Calculated properties

According to LDA, Ta2Re2S5Te3 (space group Cm) has a density of electronic states g(E) within roughly 0.4 eV on either side of the Fermi level of 0.229 states/eV per atom.